Calculated properties

Formula  Symmetry  Method  Remark  Result
CaZnO2  P3m1  rigid-ion Morse (force field)  doubtful: it relaxed to a cell whose proportions differ from the given one's by over 8%  volume 15 Å³/atom
AgTaN2  R-3m  PET-OMAD-S (machine-learned potential)  -  lowest optical phonon at the zone centre (negative if imaginary) -126.4 cm⁻¹